Task: estimate the r2SCAN result for monoclinic Ga₂Se₃.
Answer: density 4.95 g/cm³, energy above competing phases -21 meV/atom and cohesive energy 3.36 eV/atom
When Ga2Se3 (phase not stated) is measured, the cohesive energy is 3.37 eV per atom (heats of formation).

Q: What does r2SCAN give for the (21-30) surface of HfRe₂ (P6₃/mmc)?
A: The surface energy is 3.1 J/m².

Q: What does r2SCAN give for ThSc2Fe9 (R-3m)?
A: The shear modulus is 62 GPa and the Young's modulus is 160 GPa.

Q: What does r2SCAN give for Mo₁₅Os (Pm-3m)?
A: The surface energy of the lowest termination of the easiest face is 2.94 J/m² and the work function of the lowest termination of the easiest face is 4.58 eV.